{"compound": "HfSe5", "space_group": "Cmcm, No. 63", "method": "r²SCAN", "T_vis (daylight, 10 nm thick film) [%]": 43, "quasi-static Q_LSPR (−ε1/ε2) at 633 nm": 0.22, "reflectivity at 633 nm [%]": 51, "absolute reflectance anisotropy between polarizations at 633 nm [points]": 42}